Calculated properties

Crystal; Space group; Case; Method; Result
Ti5VC3N3; Pm, no. 6; Cl atom occupying a N lattice site (next to 5 Ti and 1 V), 1 of 6 replaced; HSE06 hybrid DFT; density of states within about 0.4 eV of the Fermi level 0.259 states/eV per atom
ZrTiMoCu; F-43m, no. 216; -; r2SCAN meta-GGA; density of states within about 0.4 eV of the Fermi level 0.739 states/eV per atom
ordered CaMg1.5Zn0.5; P63/mmc, no. 194; -; HSE06 hybrid DFT; density of states within about 0.4 eV of the Fermi level 0.477 states/eV per atom
Zr5Te6; P-3m1, no. 164; Sb atom occupying a Zr lattice site (site 1 of 4), 1 of 15 replaced; SOGGA11; density of states within about 0.4 eV of the Fermi level 0.672 states/eV per atom
TaWSi4; C2/m, no. 12; Ge atom occupying a Si lattice site (next to 5 Si, 4 Ta and 1 W), 1 of 24 replaced; TM; density of states within about 0.4 eV of the Fermi level 0.246 states/eV per atom
NbWSe3Te; P3m1; Sb substituting for Te (site 2 of 2), 1 in 6; optB88-vdW; density of states within about 0.4 eV of the Fermi level 0.559 states/eV per atom
Pt3Cu8; C2/m, no. 12; neutral C interstitial, 33-atom host supercell; r2SCAN meta-GGA; density of states within about 0.4 eV of the Fermi level 0.347 states/eV per atom
MnIrCoGe; F-43m, no. 216; Fe atom occupying an Ir lattice site, 1 of 8 replaced; GAM; "density of states within about 0.4 eV of the Fermi level 0.451 states/eV per atom; spin polarisation near the Fermi level 20.84 %; net spin moment of the cell 39.65 μB; largest spin moment on one atom 3.502 μB"